First-principles data

Q: What does DFT (PBEsol) give for NbTaLi₂O₆ (space group #146) (+4.5% shear deformation between [11̄00] and [112̄0])?
A: The effective mass of electrons is 0.91 m₀.

Q: What does DFT (PBE) give for 4H-carborundum (space group #186) (+3% equibiaxial strain in (0001))?
A: The effective mass of electrons is 0.34 m₀.
In experiments on unstrained SiC (4H, P63mc), the electron mass is 0.4 m_e (per valley with 3 valleys, used for Richardson constant on (0001)).

Task: estimate the r²SCAN+D3(BJ) result for magnesium aluminum oxide spinel (space group #227).
Answer: effective mass of electrons 0.39 m₀

Task: estimate the DFT-LDA result for ordered Hf₀.₅Zr₀.₅O₂ (space group #7) (+2% equibiaxial strain in (100)).
Answer: effective mass of electrons 1.14 m₀

Task: estimate the DFT-LDA result for In₂AlN₃ (space group #164).
Answer: effective mass of electrons 0.13 m₀

Task: estimate the r2SCAN meta-GGA result for SnZrO₄ (space group #5) (+1.5% equibiaxial strain in (001)).
Answer: effective mass of electrons 0.73 m₀

Task: estimate the vdW-DF-cx result for Sc₂Ge₂S₅ (space group #164).
Answer: effective mass of electrons 0.37 m₀

Q: What does optB88-vdW give for AlBN₂ (space group #38) (1 GPa) (remark: doubtful)?
A: The effective mass of electrons is 0.67 m₀.

Q: What does r2SCAN meta-GGA give for K₂HF (space group #123) (+3% equibiaxial strain in (110))?
A: The effective mass of electrons is 0.75 m₀.

Q: What does PW91 give for Re₂AuCuO₈ (space group #82)?
A: The effective mass of electrons is 1.00 m₀.

Task: estimate the r²SCAN+D3(BJ)-ATM result for LuSc₂LaO₆ (space group #146).
Answer: effective mass of electrons 1.78 m₀

Task: estimate the LDA+U result for Hf3TiS8 (space group P2/m) (remark: doubtful).
Answer: effective mass of electrons 0.57 m₀

Task: estimate the optB88-vdW result for Bi₂Cd₂S₄IBr (space group #8) (+2.4% equibiaxial strain in (001)).
Answer: effective mass of electrons 0.33 m₀

Q: What does DFT (PBEsol) give for calcite-type aluminium orthoborate?
A: The effective mass of electrons is 0.92 m₀.

Task: estimate the DFT (PBE) result for In₂YN₃ (space group #164).
Answer: effective mass of electrons 0.11 m₀

Task: estimate the DFT (PBE) result for Ga₅InN₆ (space group #146) (+1.6% equibiaxial strain in (112̄0)).
Answer: effective mass of electrons 0.11 m₀

Q: What does DFT (PBEsol) give for manganese monosulfide (space group #166)?
A: The effective mass of electrons is 0.68 m₀.

Q: What does r2SCAN meta-GGA give for InAlSc₂Y₂N₆ (space group #10) (-4.5% biaxial strain in (001), no Poisson relaxation) (remark: doubtful)?
A: The effective mass of electrons is 0.38 m₀.

Q: What does DFT (PBEsol) give for VLiCs₂S₄ (space group #70)?
A: The effective mass of electrons is 1.51 m₀.

Q: What does GLLB-SC give for SiC₃ (space group #44) (uniaxial [100] strain of +3%, laterally clamped)?
A: The effective mass of electrons is 0.44 m₀.

Task: estimate the DFT (PBE) result for Li2CdSiTe4 (space group I-4) (+2.25% shear strain between [100] and [001]) (remark: doubtful).
Answer: effective mass of electrons 0.61 m₀

Task: estimate the rSCAN result for beta-quartz silicon dioxide.
Answer: effective mass of electrons 0.52 m₀
In experiments on SiO2 (amorphous), the electron mass is 0.5 m_e (film, tunnelling effective mass, thermally grown thin oxide, Fowler-Nordheim tunnelling).

Q: What does GFN1-xTB (tight binding) give for ordered Sn₀.₂Si₀.₈C (space group #160) (+3% equibiaxial strain in (0001))?
A: The effective mass of electrons is 0.66 m₀.

Task: estimate the r2SCAN meta-GGA result for B1 aluminium nitride.
Answer: effective mass of electrons 0.39 m₀